Relaxed structures from a DFT study of interstitial O near the interface of amorphous HfO2 on amorphous In2O3

They can include metastable forms and reference structures, such as a clean host or a free molecule. Learned potentials proposed many of the starting structures, and made any amorphous part.

A periodic cell (Hf40In52O159), relaxed in r2SCAN:
251
Lattice="11 0 0 0 11 0 0 0 26.2338" pbc="T T T"
O 10.893 9.495 0.019
O 9.533 7.15 0.248
Hf 7.739 8.143 0.207
Hf 5.584 5.501 0.314
O 5.843 9.482 0.258
O 10.993 4.575 0.412
O 3.893 6.468 0.51
In 9.843 0.246 0.615
O 1.074 0.833 0.581
In 1.805 5.706 0.563
O 7.741 0.883 0.729
O 2.723 3.693 0.991
O 2.793 9.679 1.119
In 5.737 0.362 1.389
In 0.773 2.919 1.438
In 4.329 8.306 1.396
O 3.784 1.283 1.592
O 6.531 7.186 1.621
O 8.687 9.373 1.643
O 9.923 1.981 1.894
In 10.737 8.353 1.919
In 7.951 2.869 2.037
O 5.56 4.644 2.099
O 1.503 7.242 2.075
In 2.131 0.149 2.464
O 6.114 2.049 2.606
In 4.194 3.098 2.675
O 1.003 4.755 2.898
O 8.214 4.697 3.11
O 0.232 10.177 3.143
O 5.666 10.197 3.228
O 1.392 1.958 3.314
In 7.532 9.205 3.321
In 6.451 5.982 3.45
O 4.298 7.495 3.364
In 10.141 5.348 3.605
O 9.884 7.441 3.651
In 2.385 6.431 3.765
In 10.307 1.393 3.925
O 8.267 1.961 4.064
O 3.485 4.531 4.176
O 7.059 7.641 4.505
O 2.756 10.562 4.482
In 6.389 0.955 4.553
O 4.42 2.064 4.596
O 10.403 3.416 4.739
In 1.542 3.637 4.684
In 4.278 9.034 4.847
O 7.939 10.42 4.951
In 0.864 9.597 5.148
O 2.288 7.99 5.225
In 8.292 3.607 5.439
O 6.409 5.064 5.418
O 1.223 5.61 5.57
In 8.867 7.534 5.603
O 10.736 0.492 5.737
O 9.215 5.516 5.68
In 4.819 3.767 5.802
In 3.288 0.969 5.997
O 6.72 2.413 6.2
O 5.145 10.743 6.167
O 1.841 2.559 6.43
O 10.292 8.823 6.424
O 4.624 7.952 6.656
In 9.028 10.535 6.687
In 10.72 5.011 7.041
In 2.609 6.73 6.991
O 4.161 5.222 7.237
In 5.997 6.359 7.17
O 7.562 7.873 7.212
O 1.775 9.8 7.198
O 4.253 2.38 7.418
O 9.624 3.139 7.433
In 0.271 1.665 7.54
O 2.061 0.175 7.596
In 6.014 1.362 7.844
In 5.721 9.345 7.904
O 1.524 4.916 8.12
O 7.422 10.769 8.096
O 10.193 0.06 8.406
O 10.123 6.519 8.391
In 2.971 3.572 8.521
O 7.274 5.147 8.608
In 0.284 9.002 8.599
O 1.748 7.524 8.688
O 4.689 10.973 9.031
In 8.245 7.142 9.11
O 5.92 7.645 9.133
In 8.674 3.482 9.341
O 1.506 2.123 9.382
O 6.619 2.378 9.589
In 2.653 0.324 9.729
O 9.502 8.845 9.72
In 0.769 5.941 9.779
O 10.432 4.317 10.011
In 8.648 10.807 9.992
O 4.024 4.164 10.181
In 6.017 4.469 10.179
O 1.35 9.888 10.386
O 9.313 1.794 10.63
In 5.59 0.822 10.861
O 6.666 10 10.865
In 0.33 2.824 11.108
O 7.899 7.287 11.21
In 5.663 7.991 11.184
O 7.817 4.25 11.303
O 3.561 7.405 11.291
O 3.616 1.113 11.411
O 1.661 4.707 11.547
O 0.43 7.122 11.463
O 5.722 5.875 11.739
In 9.667 8.25 11.834
In 1.973 8.564 11.878
In 3.652 5.396 11.975
O 9.033 10.281 12.06
In 8.278 2.586 12.438
O 6.72 1.207 12.512
O 0.948 1.563 12.767
In 7.652 5.841 12.759
O 10.223 3.665 12.884
In 0.204 5.496 12.962
In 3.017 2.251 13.078
O 4.452 3.696 13.131
O 5.831 8.662 13.203
In 7.173 10.261 13.198
O 0.211 9.021 13.298
O 9.481 6.779 13.433
In 10.409 10.93 13.443
O 3.121 9.067 13.556
O 9.257 1.576 14.033
O 7.211 3.515 14.18
O 1.6 3.928 14.229
O 3.974 6.086 14.173
O 3.639 1.021 14.627
Hf 0.122 2.649 14.613
O 6.694 6.042 14.593
Hf 4.529 8.098 14.725
O 8.787 9.354 14.654
Hf 5.394 4.332 14.816
O 0.776 6.429 14.755
In 2.246 10.432 14.821
O 6.891 0.36 15.145
Hf 10.447 8.02 15.143
O 0.501 0.545 15.168
Hf 2.433 5.515 15.533
Hf 7.933 2.219 15.621
O 9.689 3.648 15.656
O 1.205 8.833 15.723
O 6.196 8.449 15.842
O 3.592 3.865 15.938
O 3.866 9.758 16.086
Hf 4.927 0.63 16.201
O 5.899 2.615 16.261
O 9.223 6.546 16.272
O 3.349 7.19 16.344
Hf 7.144 6.846 16.461
Hf 8.08 10.08 16.481
O 9.136 0.839 16.594
O 0.897 2.46 16.611
O 5.696 5.368 16.724
O 10.044 9.366 16.893
Hf 9.399 4.751 17.292
Hf 0.093 0.777 17.41
O 1.744 5.069 17.379
Hf 2.28 8.536 17.389
O 8.042 3.243 17.477
O 6.257 10.734 17.485
O 3.667 1.179 17.637
Hf 2.574 3.135 17.656
O 7.839 8.381 17.766
O 1.521 10.426 17.879
Hf 6.245 3.995 18.012
O 0.667 7.496 18.13
O 7.655 5.624 18.253
O 4.405 3.45 18.561
O 10.613 4.465 18.792
Hf 9.925 8.629 18.809
O 8.494 10.388 18.816
O 10.082 1.574 19.041
O 1.5 1.683 18.96
Hf 6.581 9.681 19.124
O 3.173 9.054 19.205
Hf 2.93 0.162 19.377
Hf 1.215 5.838 19.371
O 5.842 7.844 19.366
O 2.136 3.903 19.642
O 3.155 6.281 19.573
O 9.073 7.193 19.898
O 4.971 10.72 19.916
Hf 0.244 2.939 20.136
O 6.142 4.471 20.089
Hf 7.156 6.407 20.212
O 10.515 9.904 20.243
Hf 8.949 0.603 20.427
Hf 4.099 3.671 20.531
Hf 4.037 7.681 20.51
O 7.212 1.8 20.59
O 0.525 7.421 20.652
O 3.677 1.706 20.785
O 7.199 10.243 21.056
O 0.295 4.916 21.189
O 1.939 10.757 21.215
O 9.588 2.493 21.343
O 8.439 5.137 21.289
Hf 5.634 0.776 21.538
O 5.493 6.658 21.507
Hf 0.863 9.1 21.729
Hf 7.46 3.49 21.828
Hf 9.914 6.532 21.835
O 1.1 2.472 21.995
O 3.208 4.726 21.986
O 7.814 7.6 21.985
O 2.802 8.067 22.049
O 5.383 2.851 22.153
O 9.342 0.123 22.371
O 10.029 8.526 22.634
O 4.268 10.926 22.732
Hf 2.48 1.063 22.826
Hf 8.063 9.56 22.881
Hf 1.331 4.449 23.023
O 6.473 4.783 23.196
O 0.662 6.461 23.214
Hf 10.243 1.791 23.283
Hf 6.506 6.804 23.372
O 6.799 0.323 23.512
O 8.221 2.778 23.511
Hf 4.455 4.398 23.618
O 6.178 8.835 23.637
O 0.823 0.603 23.829
O 3.006 2.822 23.817
O 1.174 9.043 23.819
O 9.22 6.284 23.884
O 10.764 3.661 24.005
O 4.582 6.434 23.972
Hf 2.645 7.312 24.01
O 2.512 5.23 24.511
Hf 5.047 10.307 24.536
Hf 10.49 7.873 24.68
O 8.605 9.022 24.793
O 3.152 0.429 24.869
O 3.545 8.913 24.919
O 9.371 1.125 25.013
Hf 7.444 1.778 25.101
In 9.414 4.76 25.326
O 6.91 6.563 25.406
O 4.995 3.885 25.512
O 5.497 1.135 25.576
O 1.296 7.381 25.604
Hf 1.798 10.088 25.564
In 3.551 2.244 25.877
O 7.856 3.608 26.188

A periodic cell (Hf40In52O159), relaxed in r2SCAN:
251
Lattice="11 0 0 0 11 0 0 0 26.2338" pbc="T T T"
O 10.886 9.503 0.007
O 9.534 7.152 0.247
Hf 7.729 8.148 0.2
Hf 5.612 5.475 0.33
O 5.845 9.474 0.258
O 0.003 4.587 0.409
In 1.825 5.704 0.53
O 3.921 6.444 0.522
In 9.841 0.247 0.617
O 1.074 0.843 0.569
O 7.737 0.884 0.739
O 2.733 3.69 0.989
O 2.796 9.686 1.108
In 5.737 0.353 1.387
In 0.776 2.926 1.418
In 4.318 8.297 1.386
O 3.79 1.281 1.593
O 6.546 7.186 1.645
O 8.678 9.344 1.658
O 9.914 1.997 1.877
In 10.733 8.332 1.889
In 7.94 2.879 2.049
O 1.519 7.249 2.039
O 5.602 4.604 2.11
In 2.132 0.156 2.448
O 6.111 2.024 2.637
In 4.197 3.073 2.699
O 1.044 4.763 2.896
O 8.284 4.733 3.04
O 0.212 10.185 3.072
O 5.628 10.167 3.218
O 1.389 1.961 3.288
In 7.476 9.156 3.305
O 4.281 7.497 3.36
In 6.523 5.931 3.451
In 10.184 5.337 3.635
In 2.383 6.431 3.731
O 10.039 7.455 3.73
In 10.299 1.416 3.892
O 8.26 1.986 4.086
O 3.526 4.508 4.186
O 7.16 7.573 4.51
O 2.69 10.561 4.495
In 6.358 0.935 4.556
O 4.366 1.979 4.643
O 10.433 3.413 4.719
In 1.579 3.611 4.669
In 4.253 9.037 4.831
O 7.9 10.406 4.912
In 0.818 9.587 5.046
O 2.271 8.028 5.216
O 6.474 4.973 5.407
In 8.345 3.571 5.518
O 1.274 5.586 5.551
In 8.969 7.533 5.622
O 10.712 0.477 5.683
O 9.281 5.503 5.73
In 4.854 3.675 5.806
In 3.206 0.867 6.127
O 6.725 2.349 6.227
O 5.094 10.653 6.165
O 1.852 2.591 6.456
O 10.364 8.908 6.466
O 4.674 7.849 6.59
In 8.976 10.572 6.639
In 2.73 6.632 6.867
In 10.787 5.004 7.109
In 6.091 6.298 7.144
O 4.255 5.14 7.228
O 7.644 7.826 7.214
O 9.654 3.118 7.393
In 0.328 1.598 7.513
O 4.228 2.306 7.461
O 1.854 10.943 7.566
In 5.999 1.306 7.863
In 5.702 9.271 7.897
O 1.651 5.103 8.116
O 1.89 8.063 8.15
O 7.387 10.703 8.063
O 10.077 0.13 8.384
O 10.273 6.594 8.415
In 2.976 3.593 8.518
O 7.354 5.112 8.588
In 0.255 9.287 8.581
O 4.681 10.897 8.997
In 8.338 7.125 9.107
O 5.952 7.578 9.116
In 8.704 3.411 9.318
O 1.516 2.159 9.355
O 2.329 7.481 9.452
In 2.633 0.309 9.559
O 6.639 2.321 9.59
O 9.533 8.871 9.738
O 10.506 4.276 9.845
In 0.813 5.951 9.854
In 8.581 10.784 10.01
O 4.064 4.15 10.171
In 6.063 4.443 10.152
O 1.284 9.975 10.408
O 9.336 1.759 10.639
O 6.67 9.951 10.811
In 5.56 0.742 10.853
In 0.345 2.849 11.087
O 7.949 7.239 11.196
In 5.739 7.93 11.189
O 3.581 1.059 11.312
O 7.879 4.212 11.254
O 1.672 4.688 11.547
O 0.436 7.111 11.541
O 3.684 7.383 11.564
O 5.786 5.804 11.747
In 2.018 8.557 11.765
In 9.678 8.25 11.866
In 3.691 5.34 11.983
O 9.003 10.274 12.086
In 8.261 2.545 12.414
O 6.704 1.156 12.487
O 0.966 1.591 12.748
O 10.222 3.673 12.838
In 7.708 5.77 12.764
In 3.051 2.174 12.999
In 0.229 5.494 13.021
O 4.429 3.656 13.133
O 5.841 8.669 13.195
O 0.17 9.05 13.317
In 7.187 10.246 13.262
In 10.483 10.996 13.326
O 9.485 6.765 13.455
O 3.073 9.114 13.519
O 9.262 1.575 14.013
O 7.196 3.502 14.126
O 1.547 3.99 14.249
O 4.009 6.046 14.205
O 3.646 1.021 14.6
Hf 0.111 2.668 14.615
O 6.747 6.005 14.594
Hf 4.48 8.098 14.664
O 8.707 9.289 14.716
Hf 5.381 4.335 14.815
O 0.782 6.476 14.789
In 2.221 10.448 14.81
O 0.489 0.571 15.141
Hf 10.436 8.051 15.148
O 6.887 0.383 15.151
Hf 2.427 5.524 15.548
Hf 7.926 2.247 15.603
O 9.67 3.681 15.63
O 1.183 8.87 15.736
O 6.091 8.41 15.845
O 3.573 3.857 15.939
O 3.835 9.782 16.073
Hf 4.909 0.631 16.191
O 5.895 2.638 16.242
O 9.236 6.579 16.297
O 3.319 7.216 16.316
Hf 7.124 6.866 16.434
Hf 8.084 10.123 16.499
O 9.127 0.885 16.59
O 0.875 2.47 16.611
O 5.676 5.382 16.712
O 10.061 9.46 16.922
Hf 9.39 4.778 17.283
Hf 0.077 0.773 17.403
O 1.739 5.08 17.39
Hf 2.277 8.559 17.38
O 8.031 3.27 17.458
O 6.237 10.737 17.475
O 3.659 1.194 17.628
Hf 2.562 3.138 17.652
O 7.834 8.41 17.741
O 1.527 10.446 17.885
Hf 6.233 4.015 18.001
O 0.66 7.518 18.132
O 7.638 5.645 18.241
O 4.394 3.463 18.559
O 10.6 4.48 18.79
Hf 9.92 8.643 18.803
O 8.47 10.412 18.822
O 10.076 1.577 19.042
O 1.492 1.695 18.96
Hf 6.567 9.694 19.119
O 3.176 9.065 19.202
Hf 2.922 0.176 19.373
Hf 1.206 5.85 19.367
O 5.84 7.855 19.363
O 2.124 3.913 19.646
O 3.15 6.284 19.574
O 9.061 7.207 19.893
O 4.965 10.745 19.907
Hf 0.234 2.95 20.13
O 6.135 4.482 20.084
Hf 7.149 6.415 20.203
O 10.502 9.913 20.24
Hf 8.938 0.617 20.43
Hf 4.088 3.689 20.526
Hf 4.032 7.688 20.502
O 7.205 1.812 20.593
O 0.514 7.43 20.652
O 3.667 1.723 20.788
O 7.183 10.252 21.061
O 0.284 4.926 21.189
O 1.93 10.769 21.211
O 9.58 2.505 21.343
O 8.43 5.148 21.288
Hf 5.624 0.792 21.532
O 5.488 6.667 21.502
Hf 0.853 9.112 21.72
Hf 7.452 3.502 21.829
Hf 9.904 6.543 21.831
O 1.088 2.483 21.995
O 3.196 4.738 21.989
O 7.808 7.609 21.987
O 2.795 8.081 22.038
O 5.374 2.867 22.151
O 9.335 0.133 22.373
O 10.022 8.537 22.632
O 4.264 10.935 22.729
Hf 2.474 1.075 22.82
Hf 8.055 9.568 22.878
Hf 1.32 4.458 23.02
O 6.468 4.792 23.201
O 0.657 6.472 23.211
Hf 10.237 1.802 23.283
Hf 6.495 6.813 23.367
O 6.793 0.331 23.521
O 8.212 2.784 23.512
Hf 4.448 4.408 23.616
O 6.173 8.841 23.641
O 0.819 0.614 23.827
O 3 2.831 23.817
O 1.17 9.055 23.808
O 9.218 6.291 23.886
O 10.756 3.671 24.008
O 4.568 6.447 23.954
Hf 2.639 7.324 23.992
O 2.503 5.24 24.515
Hf 5.042 10.316 24.53
Hf 10.488 7.881 24.67
O 8.601 9.028 24.794
O 3.149 0.436 24.864
O 3.541 8.918 24.912
O 9.367 1.137 25.019
Hf 7.441 1.783 25.102
In 9.41 4.773 25.336
O 6.901 6.566 25.41
O 4.995 3.887 25.507
O 5.494 1.136 25.584
O 1.298 7.397 25.595
Hf 1.793 10.094 25.553
In 3.552 2.247 25.875
O 7.838 3.622 26.192

A periodic cell (Hf40In52O159, charge +1, net moment 1 μB), relaxed in r2SCAN:
251
Lattice="11 0 0 0 11 0 0 0 26.2338" pbc="T T T"
O 10.885 9.492 0.021
Hf 7.722 8.154 0.207
O 5.827 9.512 0.243
Hf 5.503 5.548 0.283
O 9.52 7.188 0.307
O 1.068 0.812 0.53
O 10.939 4.572 0.477
In 9.781 0.209 0.588
In 1.799 5.664 0.576
O 3.822 6.51 0.575
O 7.721 0.86 0.687
O 2.685 3.678 0.972
In 0.741 2.817 1.245
O 2.706 9.598 1.158
In 5.745 0.385 1.365
In 4.368 8.351 1.437
O 3.786 1.288 1.561
O 6.438 7.277 1.636
O 8.647 9.401 1.662
O 9.882 1.968 1.823
In 10.663 8.447 1.932
In 7.938 2.943 1.992
O 5.547 4.686 2.07
O 1.496 7.337 2.132
In 2.125 0.19 2.42
O 6.12 2.082 2.559
In 4.189 3.13 2.639
O 1.098 5.184 2.848
O 8.238 4.843 2.895
O 0.209 10.269 3.121
O 1.389 2.091 3.197
O 5.643 10.232 3.213
In 7.491 9.24 3.35
In 6.495 6.007 3.416
O 4.271 7.588 3.435
In 10.11 5.431 3.518
O 9.964 7.524 3.695
In 10.288 1.49 3.845
In 2.447 6.568 3.92
O 8.258 2.128 4.047
O 3.494 4.578 4.157
O 2.764 10.633 4.379
In 6.4 1.046 4.526
O 10.46 3.544 4.537
O 7.151 7.632 4.509
O 4.441 2.13 4.558
In 1.564 3.731 4.622
In 4.285 9.148 4.885
O 7.909 10.513 4.926
In 0.862 9.758 5.143
O 6.466 5.076 5.378
O 2.279 8.159 5.372
In 8.327 3.65 5.52
O 1.319 5.67 5.615
In 8.967 7.571 5.636
O 10.579 0.598 5.66
O 9.289 5.543 5.656
In 4.832 3.827 5.789
In 3.286 1.038 5.937
O 6.721 2.445 6.212
O 5.113 10.808 6.159
O 1.794 2.59 6.353
O 10.383 8.922 6.468
O 4.664 8.015 6.671
In 8.983 10.558 6.685
O 1.731 10.952 6.939
In 10.783 5.051 7.061
In 6.056 6.414 7.128
In 2.668 6.796 7.089
O 4.229 5.287 7.223
O 7.636 7.899 7.213
O 9.632 3.179 7.346
O 4.224 2.415 7.367
In 0.258 1.652 7.476
In 5.982 1.387 7.832
In 5.682 9.386 7.984
O 2.12 10.057 8.016
O 1.599 4.962 8.136
O 7.39 10.783 8.091
O 10.174 0.076 8.395
O 10.15 6.536 8.402
In 2.961 3.535 8.545
O 7.307 5.155 8.575
In 0.283 9.054 8.695
O 1.743 7.566 8.763
O 4.663 0.035 9.029
In 8.259 7.144 9.122
O 5.943 7.644 9.131
O 1.526 2.015 9.29
In 8.673 3.461 9.31
O 6.626 2.393 9.565
O 9.486 8.85 9.748
In 2.605 0.224 9.812
In 0.783 5.937 9.804
O 10.495 4.236 9.865
In 8.611 10.797 10.004
In 6.035 4.489 10.143
O 4.044 4.142 10.17
O 9.312 1.774 10.614
O 1.221 9.918 10.634
O 6.641 9.998 10.826
In 5.579 0.837 10.865
In 0.338 2.802 11.067
O 7.892 7.271 11.219
In 5.67 7.974 11.199
O 7.846 4.246 11.268
O 3.557 7.382 11.303
O 3.605 1.105 11.422
O 1.656 4.676 11.522
O 0.407 7.081 11.494
O 5.726 5.853 11.73
In 9.651 8.227 11.871
In 3.658 5.362 11.97
In 1.958 8.5 11.957
O 9.012 10.259 12.082
In 8.282 2.578 12.424
O 6.732 1.19 12.502
O 0.957 1.556 12.717
O 10.23 3.633 12.84
In 7.651 5.806 12.765
In 0.201 5.459 12.983
In 3.022 2.233 13.103
O 4.459 3.674 13.127
O 5.825 8.665 13.209
In 7.181 10.251 13.233
O 0.166 8.992 13.341
In 10.519 10.969 13.285
O 9.471 6.728 13.443
O 3.113 9.028 13.603
O 9.271 1.541 14.006
O 7.224 3.523 14.161
O 1.599 3.893 14.215
O 3.967 6.054 14.173
O 3.642 0.99 14.635
Hf 0.112 2.618 14.611
O 6.669 6.046 14.586
Hf 4.538 8.058 14.74
O 8.717 9.238 14.708
Hf 5.392 4.318 14.817
O 0.777 6.408 14.756
In 2.249 10.402 14.867
O 6.895 0.346 15.146
O 0.501 0.52 15.119
Hf 10.435 8.012 15.153
Hf 2.427 5.495 15.538
Hf 7.938 2.203 15.599
O 9.696 3.636 15.64
O 1.202 8.797 15.75
O 3.587 3.84 15.935
O 6.167 8.421 15.885
O 3.868 9.734 16.117
Hf 4.931 0.607 16.208
O 5.905 2.601 16.244
O 9.237 6.523 16.288
O 3.349 7.156 16.352
Hf 7.155 6.83 16.456
Hf 8.084 10.067 16.487
O 9.138 0.833 16.581
O 0.895 2.418 16.602
O 5.707 5.349 16.722
O 10.063 9.397 16.914
Hf 9.408 4.727 17.292
Hf 0.085 0.732 17.398
O 1.737 5.042 17.385
Hf 2.289 8.505 17.406
O 8.046 3.225 17.459
O 6.263 10.717 17.487
O 3.675 1.167 17.642
Hf 2.573 3.105 17.652
O 7.852 8.359 17.776
O 1.546 10.406 17.87
Hf 6.251 3.976 18.008
O 0.665 7.477 18.157
O 7.66 5.603 18.258
O 4.404 3.442 18.559
O 10.613 4.437 18.803
Hf 9.918 8.606 18.809
O 8.487 10.37 18.823
O 10.089 1.537 19.034
O 1.502 1.656 18.959
Hf 6.577 9.659 19.124
O 3.17 9.02 19.235
Hf 2.931 0.138 19.373
Hf 1.215 5.812 19.382
O 5.844 7.82 19.4
O 2.135 3.876 19.649
O 3.16 6.244 19.597
O 9.086 7.161 19.911
O 4.972 10.713 19.904
Hf 0.247 2.908 20.128
O 6.146 4.454 20.092
Hf 7.161 6.385 20.215
O 10.516 9.867 20.249
Hf 8.948 0.58 20.422
Hf 4.093 3.662 20.525
Hf 4.037 7.646 20.538
O 7.215 1.779 20.588
O 0.542 7.388 20.688
O 3.675 1.693 20.79
O 7.192 10.218 21.058
O 0.295 4.889 21.203
O 1.942 10.727 21.217
O 9.596 2.466 21.334
O 8.438 5.119 21.309
Hf 5.633 0.76 21.525
O 5.495 6.622 21.546
Hf 0.86 9.075 21.739
Hf 7.46 3.469 21.824
Hf 9.919 6.511 21.843
O 1.098 2.445 22.001
O 3.212 4.715 22.001
O 7.82 7.58 21.994
O 2.808 8.028 22.089
O 5.387 2.837 22.153
O 9.345 0.095 22.366
O 10.03 8.5 22.653
O 4.271 10.902 22.722
Hf 2.489 1.039 22.81
Hf 8.061 9.538 22.875
Hf 1.335 4.424 23.027
O 6.489 4.749 23.228
Hf 10.258 1.757 23.264
O 0.642 6.42 23.251
Hf 6.533 6.772 23.388
O 6.801 0.296 23.5
O 8.252 2.762 23.495
Hf 4.468 4.373 23.614
O 6.182 8.802 23.654
O 0.835 0.548 23.811
O 3.016 2.798 23.812
O 1.165 8.986 23.845
O 9.194 6.265 23.913
O 10.799 3.61 24.048
Hf 2.646 7.279 24.043
O 4.609 6.397 24.06
O 2.51 5.202 24.527
Hf 5.047 10.288 24.525
Hf 10.478 7.841 24.702
O 8.601 9.014 24.804
O 3.154 0.401 24.872
O 3.536 8.894 24.935
O 9.379 1.097 24.99
Hf 7.446 1.749 25.064
In 9.403 4.701 25.297
O 6.915 6.555 25.445
O 5.491 1.141 25.538
O 4.968 3.892 25.532
Hf 1.792 10.065 25.538
O 1.274 7.333 25.646
In 3.571 2.232 25.849
O 7.858 3.564 26.142

A periodic cell (Hf40In52O159, charge +1, net moment 1 μB), relaxed in r2SCAN:
251
Lattice="11 0 0 0 11 0 0 0 26.2338" pbc="T T T"
O 10.883 9.468 0.026
Hf 7.725 8.129 0.193
Hf 5.563 5.488 0.313
O 9.522 7.149 0.281
O 5.841 9.484 0.253
O 10.966 4.535 0.452
In 1.829 5.614 0.481
In 9.793 0.197 0.598
O 1.07 0.779 0.569
O 3.869 6.448 0.554
O 7.725 0.869 0.712
O 2.696 3.642 0.981
O 2.713 9.56 1.187
In 0.75 2.804 1.301
In 5.748 0.354 1.386
In 4.378 8.302 1.396
O 3.783 1.243 1.586
O 6.486 7.206 1.624
O 8.652 9.38 1.642
O 9.9 1.933 1.87
In 10.665 8.38 1.916
In 7.948 2.884 2.027
O 5.548 4.632 2.101
O 1.449 7.164 2.086
In 2.129 0.142 2.467
O 6.122 2.038 2.602
In 4.189 3.072 2.668
O 1.062 5.047 2.867
O 8.219 4.758 2.998
O 0.23 10.181 3.133
O 1.398 2.038 3.237
O 5.645 10.192 3.227
In 7.509 9.209 3.332
In 6.467 5.974 3.438
O 4.293 7.525 3.384
In 10.107 5.388 3.563
O 9.89 7.476 3.657
In 2.473 6.46 3.845
In 10.308 1.424 3.9
O 8.275 2.038 4.08
O 3.49 4.52 4.167
O 7.075 7.63 4.505
O 2.733 10.597 4.482
In 6.394 0.982 4.556
O 4.427 2.072 4.594
O 10.445 3.482 4.592
In 1.553 3.675 4.663
In 4.277 9.079 4.865
O 7.941 10.466 4.922
O 2.289 8.028 5.245
In 0.849 9.624 5.153
O 6.44 5.056 5.408
In 8.315 3.618 5.5
O 1.274 5.619 5.596
In 8.874 7.537 5.617
O 10.723 0.529 5.713
O 9.253 5.52 5.663
In 4.837 3.771 5.806
In 3.282 0.991 6.004
O 6.721 2.415 6.218
O 5.132 10.751 6.161
O 1.82 2.571 6.395
O 10.279 8.853 6.414
O 4.627 7.965 6.662
In 9.015 10.562 6.676
In 2.643 6.76 7.031
In 10.754 5.053 7.062
O 4.188 5.234 7.228
In 6.012 6.369 7.17
O 7.568 7.877 7.214
O 1.758 9.823 7.196
O 4.241 2.394 7.413
O 9.632 3.172 7.376
In 0.277 1.677 7.54
O 2.054 0.192 7.6
In 6 1.37 7.858
In 5.714 9.353 7.929
O 1.562 4.952 8.132
O 7.411 10.775 8.084
O 10.18 0.085 8.39
O 10.144 6.565 8.386
In 2.981 3.585 8.542
O 7.293 5.152 8.6
In 0.277 9.015 8.606
O 1.759 7.555 8.709
O 4.679 10.986 9.031
In 8.252 7.155 9.118
O 5.924 7.642 9.136
In 8.673 3.485 9.328
O 1.51 2.139 9.372
O 6.619 2.39 9.589
In 2.644 0.334 9.74
O 9.497 8.865 9.721
In 0.787 5.959 9.794
O 10.454 4.309 9.937
In 8.637 10.82 9.992
O 4.039 4.183 10.186
In 6.03 4.487 10.183
O 1.338 9.904 10.394
O 9.312 1.807 10.616
O 6.662 10.008 10.847
In 5.586 0.829 10.872
In 0.328 2.845 11.101
O 7.903 7.295 11.212
In 5.665 7.997 11.19
O 7.836 4.265 11.295
O 3.561 7.41 11.288
O 3.613 1.132 11.41
O 1.657 4.721 11.538
O 0.426 7.133 11.469
O 5.729 5.884 11.746
In 9.665 8.264 11.842
In 1.975 8.572 11.88
In 3.656 5.404 11.983
O 9.03 10.294 12.06
In 8.278 2.596 12.434
O 6.729 1.209 12.511
O 0.945 1.574 12.755
In 7.658 5.848 12.764
O 10.225 3.677 12.867
In 0.208 5.507 12.973
In 3.015 2.26 13.088
O 4.452 3.702 13.13
O 5.832 8.675 13.204
In 7.181 10.267 13.21
O 0.21 9.034 13.298
O 9.484 6.787 13.437
In 10.432 10.954 13.413
O 3.122 9.069 13.558
O 9.262 1.584 14.027
O 7.212 3.52 14.175
O 1.602 3.933 14.223
O 3.973 6.09 14.175
O 3.639 1.022 14.628
Hf 0.121 2.656 14.612
O 6.693 6.046 14.594
Hf 4.532 8.103 14.728
O 8.777 9.348 14.657
Hf 5.396 4.334 14.816
O 0.776 6.432 14.765
In 2.246 10.432 14.825
O 6.891 0.365 15.147
Hf 10.442 8.028 15.141
O 0.503 0.552 15.161
Hf 2.435 5.52 15.537
Hf 7.935 2.222 15.617
O 9.69 3.658 15.651
O 1.202 8.835 15.726
O 6.198 8.452 15.848
O 3.59 3.864 15.937
O 3.867 9.759 16.088
Hf 4.928 0.63 16.201
O 5.901 2.618 16.26
O 9.224 6.55 16.279
O 3.351 7.191 16.348
Hf 7.144 6.845 16.461
Hf 8.077 10.082 16.48
O 9.136 0.84 16.591
O 0.893 2.464 16.611
O 5.697 5.367 16.725
O 10.042 9.369 16.894
Hf 9.403 4.752 17.293
Hf 0.092 0.774 17.402
O 1.748 5.071 17.388
Hf 2.275 8.534 17.39
O 8.046 3.245 17.474
O 6.255 10.732 17.486
O 3.667 1.179 17.639
Hf 2.575 3.132 17.653
O 7.838 8.377 17.776
O 1.523 10.425 17.877
Hf 6.246 3.992 18.01
O 0.666 7.496 18.146
O 7.655 5.622 18.257
O 4.403 3.452 18.563
O 10.614 4.459 18.799
Hf 9.913 8.622 18.803
O 8.49 10.384 18.819
O 10.082 1.56 19.042
O 1.499 1.678 18.959
Hf 6.578 9.674 19.122
O 3.168 9.041 19.212
Hf 2.927 0.157 19.37
Hf 1.218 5.831 19.375
O 5.843 7.835 19.382
O 3.162 6.258 19.599
O 2.133 3.894 19.65
O 9.082 7.178 19.906
O 4.966 10.714 19.913
Hf 0.242 2.928 20.131
O 6.146 4.462 20.095
Hf 7.159 6.397 20.211
O 10.51 9.883 20.251
Hf 8.949 0.59 20.426
Hf 4.093 3.672 20.527
Hf 4.037 7.673 20.517
O 7.211 1.786 20.595
O 0.538 7.402 20.677
O 3.678 1.702 20.786
O 7.192 10.227 21.061
O 0.29 4.901 21.202
O 1.939 10.743 21.215
O 9.589 2.48 21.344
O 8.437 5.128 21.3
Hf 5.626 0.769 21.528
O 5.492 6.641 21.521
Hf 0.858 9.089 21.733
Hf 7.461 3.478 21.826
Hf 9.917 6.52 21.837
O 1.097 2.458 22
O 3.204 4.713 22.007
O 7.818 7.585 21.996
O 2.811 8.057 22.069
O 5.383 2.844 22.157
O 9.339 0.106 22.373
O 10.032 8.509 22.649
O 4.268 10.915 22.735
Hf 2.475 1.042 22.822
Hf 8.061 9.543 22.878
Hf 1.328 4.428 23.02
O 6.479 4.761 23.216
O 0.664 6.439 23.236
Hf 10.247 1.77 23.276
Hf 6.503 6.783 23.371
O 6.8 0.303 23.519
O 8.233 2.772 23.512
Hf 4.465 4.367 23.617
O 6.179 8.812 23.653
O 0.821 0.573 23.82
O 3.016 2.791 23.823
O 1.175 9.01 23.838
O 9.223 6.262 23.904
O 10.784 3.629 24.033
O 4.58 6.404 23.998
Hf 2.648 7.291 24.014
O 2.501 5.201 24.534
Hf 5.046 10.291 24.529
Hf 10.488 7.843 24.688
O 8.607 9.008 24.801
O 3.144 0.384 24.887
O 3.548 8.88 24.949
O 9.373 1.113 25.011
Hf 7.44 1.757 25.082
In 9.401 4.714 25.314
O 6.904 6.544 25.417
O 4.98 3.87 25.525
O 5.49 1.123 25.566
O 1.296 7.353 25.634
Hf 1.8 10.036 25.574
In 3.571 2.209 25.863
O 7.843 3.586 26.18
